Computed values

ScRhIrZn in Pmmm; r2SCAN; calculated band gap with spin-orbit coupling 0.00 eV
NbCoAl2 in P4/mmm; r2SCAN; mean Bader charge (Nb) 0.06 e; mean Bader charge (Co) -2.41 e; mean Bader charge (Al) 1.17 e
SrCa2SnS4 in P2/m; r²SCAN+rVV10 shifted to the HSE06 gap; refractive index at 589 nm (at 5° from a) 2.63; refractive index at 589 nm (along b) 2.65; refractive index at 589 nm (nearly perpendicular to the ab plane) 2.67
Rb2ZrBr2Cl4 in I4/mmm; r²SCAN+rVV10; volume 29.9 Å³/atom
A-site-ordered perovskite YbCu3Mn4O12; r²SCAN+U; states at the Fermi level per eV per atom of its element (Yb 5d) 0.004; states at the Fermi level per eV per atom of its element (Yb 4f) 3.73; states at the Fermi level per eV per atom of its element (Cu 3d) 0.023; states at the Fermi level per eV per atom of its element (Mn 3d) 0.31; states at the Fermi level per eV per atom of its element (O 2p) 0.081
ScMgRh2 in P4/mmm; r2SCAN; plasma frequency 5.58 eV; rms Fermi velocity 7.26 ×10⁵ m/s; resistivity times mean free path 11.8 ×10⁻¹⁶ Ω m²; lowest plasma frequency 5.45 eV; highest plasma frequency 5.65 eV; resistivity times mean free path along best axis 11.7 ×10⁻¹⁶ Ω m²
Li2Ta2O3F6 in P3121; r2SCAN; energy of formation -3.34 eV/atom
C9H11ClCu2O10 in Cmcm; HSE06; calculated least direct gap 4.00 eV
LiCdF3 in P6322; r²SCAN shifted to the HSE06 gap; refractive index at 589 nm (across c) 1.51; refractive index at 589 nm (along c) 1.50
CaMg6VO8 in P4/mmm; r²SCAN+U; nearest neighbours (Mg–O) 2.02 Å; nearest neighbours (Ca–O) 2.16 Å; nearest neighbours (V–O) 2.16 Å
Pt4B in Ccce; r2SCAN; states at the Fermi level per eV per atom of its element (Pt 5d) 0.41; states at the Fermi level per eV per atom of its element (B 2p) 0.080
(C6H12N10)Cl2 in P-1; r²SCAN+rVV10; nearest neighbours (H–N) 1.02 Å; nearest neighbours (C–H) 1.08 Å; nearest neighbours (C–N) 1.31 Å; nearest neighbours (H–Cl) 2.09 Å